HSEsol predicts that O substituting for Cl (site 1 of 2) in Rb2VF2Cl4 [C2/m] (1 in 16) has a calculated largest energy gap near the Fermi level of 2.726 eV, a calculated HOMO-LUMO gap of 2.726 eV, a total spin magnetic moment of the cell of 3 Bohr magnetons and a maximum atom-resolved spin moment of 0.817 Bohr magnetons.
HSE06 hybrid DFT predicts that the Va$_\text{Sb}^{×}$ defect in Th$_3$Sb$_4$ [I-43d] (supercell size: 28 atoms) has a calculated largest energy gap near the Fermi level of 0.308 eV and a calculated HOMO-LUMO gap of 0.000 eV.
DD-r2SCANH gives the P$_\text{O}$ defect in ilmenite LiNbO$_3$ (1-in-24 replacement) (remark: doubtful) a calculated largest energy gap near the Fermi level of 2.971 eV. When undoped LiNbO3 (trigonal, R3c) is measured, the band gap is 4.2 eV (single crystal).
evGW@r2SCAN predicts that the Re$_\text{Al}$ defect (4-fold site) in theta-Al$_2$O$_3$ (x_Re = 12.5%) has a calculated largest energy gap near the Fermi level of 3.907 eV and a calculated HOMO-LUMO gap of 3.907 eV. When undoped Al2O3 (θ, C2/m) is measured, the band gap is 7.4 eV.
HISS predicts that the Te$_\text{S}$ defect (next to 2 Al) in AcAlS$_3$ [C2/m] (1-in-18 replacement) has a calculated largest energy gap near the Fermi level of 2.897 eV and a calculated HOMO-LUMO gap of 2.897 eV.
DFT (PBEsol) gives the Cd$_\text{In}$ defect (site 3 of 4) in Y$_3$ScIn$_4$N$_8$ [Cm] (1-in-8 replacement) (remark: doubtful: the moment doesn't fit the electron count, so bands are partly filled on this k-mesh) a calculated largest energy gap near the Fermi level of 0.982 eV and a calculated HOMO-LUMO gap of 0.000 eV.
r2SCAN+D3(BJ)-ATM gives the Sn$_\text{Zr}$ defect in ZrS$_3$ [P2$_1$/m] (1-in-8 replacement) a calculated largest energy gap near the Fermi level of 1.117 eV and a calculated HOMO-LUMO gap of 1.117 eV. As measured, undoped ZrS3 (monoclinic, P21/m) has an optical gap of 2.17 eV (single crystal, optical transmission).
vdW-DF2 gives the K$_\text{Cs}$ defect in CsLi$_2$H$_3$O$_3$ [P2$_1$/m] (1-in-4 replacement) a calculated largest energy gap near the Fermi level of 4.352 eV and a calculated HOMO-LUMO gap of 4.352 eV.
HSE06 hybrid DFT gives the Va$_\text{Te}^{×}$ defect in Pb$_7$SSe$_4$Te$_2$ [C2/m] (supercell size: 42 atoms) a calculated largest energy gap near the Fermi level of 0.547 eV and a calculated HOMO-LUMO gap of 0.547 eV.
SCAN+rVV10 gives YScN$_2$ [C2] a calculated largest energy gap near the Fermi level of 0.459 eV and a calculated HOMO-LUMO gap of 0.459 eV.
HSEsol predicts that Sb substituting for Sn in ZrSnSe4 [I-4] (1 in 5) has a calculated largest energy gap near the Fermi level of 0.988 eV, a calculated HOMO-LUMO gap of 0.292 eV, a total spin magnetic moment of the cell of 1 Bohr magnetons and a maximum atom-resolved spin moment of 0.099 Bohr magnetons.
HSE06 hybrid DFT predicts that Ga substituting for In (site 2 of 2) in monoclinic InVO4 [C2/m] (1 in 4) has a calculated largest energy gap near the Fermi level of 4.622 eV and a calculated HOMO-LUMO gap of 4.622 eV.
B3LYP predicts that the Ge$_\text{i}^{×}$ defect in SnGeSi$_4$N$_8$ [I-4] (supercell size: 28 atoms) has a calculated largest energy gap near the Fermi level of 1.783 eV and a calculated HOMO-LUMO gap of 1.783 eV.
vdW-DF3-opt2 gives Ba$_3$Ga$_3$Si$_2$NbO$_{14}$ [P321] a calculated largest energy gap near the Fermi level of 3.465 eV and a calculated HOMO-LUMO gap of 3.465 eV.
r2SCAN+rVV10+SOC predicts that a neutral gallium-on-indium antisite defect in ordered In0.25Ga0.25Al0.5N [C2/m] (calculated in a cell of 32 atoms) has a calculated largest energy gap near the Fermi level of 2.653 eV and a calculated HOMO-LUMO gap of 2.653 eV.
DFT (PBEsol) predicts that cinnabar-type HgSe has a calculated largest energy gap near the Fermi level of 0.625 eV and a calculated HOMO-LUMO gap of 0.625 eV. Experimentally, HgSe (F-43m) has a band gap of 0.0 eV (zero-gap material).